KFr2Br3 (P-3m1); r2SCAN+rVV10; mean Bader charge (Fr): 0.84 e; mean Bader charge (K): 0.85 e; mean Bader charge (Br): -0.84 e
WSc2O6 (P321); r²SCAN; mean Bader charge (Sc): 2.16 e; mean Bader charge (W): 3.17 e; mean Bader charge (O): -1.25 e
Zn2Sm (Imma); r²SCAN; mean Bader charge (Sm): 1.41 e; mean Bader charge (Zn): -0.70 e
PbTl2GeCl6 (C2/m); r2SCAN+rVV10; mean Bader charge (Tl): 0.78 e; mean Bader charge (Pb): 1.32 e; mean Bader charge (Ge): 1.21 e; mean Bader charge (Cl): -0.68 e
GaMn2C (R-3m); r²SCAN; mean Bader charge (Mn): 0.82 e; mean Bader charge (Ga): -0.27 e; mean Bader charge (C): -1.37 e
Na6Mg2C4O16S (Fd-3); r²SCAN; mean Bader charge (Na): 0.90 e; mean Bader charge (Mg): 1.78 e; mean Bader charge (C): 2.38 e; mean Bader charge (S): 4.03 e; mean Bader charge (O): -1.40 e
hexagonal CdCsCl3; r2SCAN+rVV10; mean Bader charge (Cs): 0.88 e; mean Bader charge (Cd): 1.22 e; mean Bader charge (Cl): -0.70 e
Sc3BrCl7 (Cm); r2SCAN+rVV10; mean Bader charge (Sc): 1.88 e; mean Bader charge (Br): -0.68 e; mean Bader charge (Cl): -0.71 e
SnIn4S7 (Pc); r2SCAN+rVV10; mean Bader charge (In): 1.32 e; mean Bader charge (Sn): 1.06 e; mean Bader charge (S): -0.90 e
Fe5NiRh2 (I4/mmm); r²SCAN; mean Bader charge (Fe): 0.36 e; mean Bader charge (Ni): -0.37 e; mean Bader charge (Rh): -0.70 e
NpK2GeTe4 (P2/m); r2SCAN+rVV10; mean Bader charge (K): 0.79 e; mean Bader charge (Np): 1.70 e; mean Bader charge (Ge): 0.55 e; mean Bader charge (Te): -0.96 e
Co4MnNb (F-43m); r²SCAN; mean Bader charge (Nb): 1.13 e; mean Bader charge (Mn): 0.49 e; mean Bader charge (Co): -0.40 e
C10H6N2O2 (P-1); r2SCAN+rVV10; mean Bader charge (C): 0.41 e; mean Bader charge (H): 0.11 e; mean Bader charge (O): -1.16 e; mean Bader charge (N): -1.25 e
NbV2Al2 (C2/m); r²SCAN; mean Bader charge (Nb): -0.10 e; mean Bader charge (V): 0.17 e; mean Bader charge (Al): -0.12 e
Au5Pd5La2 (Pmmm); r²SCAN; mean Bader charge (La): 1.75 e; mean Bader charge (Pd): -0.29 e; mean Bader charge (Au): -0.41 e
ZnSe2O5 (Pbcn); r²SCAN; mean Bader charge (Zn): 1.45 e; mean Bader charge (Se): 2.10 e; mean Bader charge (O): -1.13 e
Ba3SrY2Sb2O12 (R3); r²SCAN; mean Bader charge (Ba): 1.58 e; mean Bader charge (Sr): 1.64 e; mean Bader charge (Y): 2.22 e; mean Bader charge (Sb): 3.05 e; mean Bader charge (O): -1.41 e
Al3Ag8 (C2/m); r²SCAN; mean Bader charge (Ag): -0.39 e; mean Bader charge (Al): 1.04 e
Sr2GeS8O28 (P21/c); r²SCAN; mean Bader charge (Sr): 1.78 e; mean Bader charge (Ge): 2.67 e; mean Bader charge (S): 4.00 e; mean Bader charge (O): -1.36 e
AgPSe3 (C2/m); r2SCAN+rVV10; mean Bader charge (Ag): 0.38 e; mean Bader charge (P): 0.47 e; mean Bader charge (Se): -0.29 e
In2Y2Ca (P4/mbm); r²SCAN; mean Bader charge (Ca): 1.18 e; mean Bader charge (Y): 1.39 e; mean Bader charge (In): -1.98 e
Pd2Ni6LaCaB2 (P6/mmm); r²SCAN; mean Bader charge (Ca): 1.38 e; mean Bader charge (La): 1.45 e; mean Bader charge (Ni): -0.17 e; mean Bader charge (Pd): -0.59 e; mean Bader charge (B): -0.32 e
HfTaFe2 (P4/mmm); r²SCAN; mean Bader charge (Hf): 1.25 e; mean Bader charge (Ta): 0.82 e; mean Bader charge (Fe): -1.04 e
Al4Fe7Ge6 (Im-3m); r²SCAN; mean Bader charge (Fe): -0.17 e; mean Bader charge (Al): 1.39 e; mean Bader charge (Ge): -0.74 e